Computed values

Heusler TiPd2Al (space group Fm-3m) was studied in PBEsol+DMFT, where its largest persistent d-electron local moment in the paramagnet equals 0.238 Bohr magnetons, its maximum instantaneous local moment of a d shell equals 1.601 Bohr magnetons and its quasiparticle mass enhancement equals 1.185.